tetragonal Zn2Li2PN (#115) | PBEsol (remark: doubtful: the cell and its end members may not have kept one structure) | energy of mixing from LiZnP and LiZnN in the F-43m structure 113.7 meV/atom